DFT results

We ran DD-RSH-CAM with spin-orbit coupling on Cs2ZnGeS4 (C2) and found that its offset of the lowest direct gap above the band gap calculated with DD-RSH-CAM is 0.02 eV.
We ran DD-RSH-CAM with spin-orbit coupling on Na3AgCl4 (Pm-3m) and found that its offset of the lowest direct gap above the band gap calculated with DD-RSH-CAM is 1.57 eV.
We ran DD-RSH-CAM with spin-orbit coupling on GaAsO4 (I-4) and found that its offset of the lowest direct gap above the band gap calculated with DD-RSH-CAM is 0.29 eV.
When thallium(I) fluoride-I is calculated with DD-RSH-CAM with spin-orbit coupling, the offset of the lowest direct gap above the band gap calculated with DD-RSH-CAM is 0.12 eV.
We ran DD-RSH-CAM on K3Cl2F5 (P-3m1, trigonal) and found that its offset of the lowest direct gap above the band gap calculated with DD-RSH-CAM is 0.00 eV.
When TlSmO2 (R-3m) is calculated with DD-RSH-CAM (remark: 4f levels left out), the offset of the lowest direct gap above the band gap calculated with DD-RSH-CAM is 0.00 eV.
When Ba3SbCl3 (Pm-3m, cubic) is calculated with DD-RSH-CAM with spin-orbit coupling, the offset of the lowest direct gap above the band gap calculated with DD-RSH-CAM is 0.00 eV.
We ran DD-RSH-CAM with spin-orbit coupling on Ba3In2N4 (Pnna) and found that its offset of the lowest direct gap above the band gap calculated with DD-RSH-CAM is 0.07 eV.
We ran DD-RSH-CAM on Li2MgH4 (I4/mmm) and found that its offset of the lowest direct gap above the band gap calculated with DD-RSH-CAM is 0.29 eV.
We ran DD-RSH-CAM with spin-orbit coupling on BaTeS2 (P-42_1m, tetragonal) and found that its offset of the lowest direct gap above the band gap calculated with DD-RSH-CAM is 0.00 eV.
When Pb2SnBr6 (C2/m, monoclinic) is calculated with DD-RSH-CAM with spin-orbit coupling, the offset of the lowest direct gap above the band gap calculated with DD-RSH-CAM is 0.29 eV.
We ran DD-RSH-CAM with spin-orbit coupling on CsRbS (P4/nmm) and found that its offset of the lowest direct gap above the band gap calculated with DD-RSH-CAM is 0.00 eV.